DFT results

We ran PBE on the (10-10) surface of PbCdSSe (space group P63mc) (7.1 Å film) and found that its electron affinity is 3.8 eV.